[PBEsol] Al7 As3 In1 P5 [No. 8], V_Al[0] defect (site 7 of 7), periodic cell with 32 atoms (remark: doubtful: the cell, or its vacuum, may be too small for this result): highest spin moment of any atom = 0.182 μB
[PET-MAD-S 1.6 (machine-learned potential)] Ba1 Cu1 Sb1 Sn1 [No. 63]: formation energy = -0.61 eV/atom
[EAM (force field)] Mo1 Ta3 W5 [No. 44]: S-wave velocity of the polycrystalline material = 2.575 km s⁻¹, Debye temperature ΘD from the average sound velocity = 336.9 K
[HSEsol] CaCo2B2N [I4/mmm], O substituting for N, 1 in 5: near-Fermi-level density of states (DOS, window half-width ≈ 0.4 eV) = 0.209 states/eV per atom, near-EF spin polarization = -13.75 %, total spin moment ms of the cell = 5.232 μB, highest spin moment of any atom = 1.143 μB
[r²SCAN] V2MoAu [P4/nmm]: near-Fermi-level density of states (DOS, window half-width ≈ 0.2 eV) = 0.743 states/eV per atom
[r2SCAN-L] Mn3 Nb6 O11 [No. 164], Arᵢ[0] defect, 40-atom cell, μi = μi(pure element) (remark: not the ground state; doubtful: it includes the strain energy of another functional's geometry): E_f = 5.37 eV
[r²SCAN] IrTe5 [C2/m], (010) surface, 6.1 Å film: E_surf = 0.49 J/m^2
[optB88-vdW] Pb1 Po2 Sn1 [No. 166] (remark: doubtful: the gap is so narrow that the bands may be crossed or inverted): theoretical bandgap energy = 0.09 eV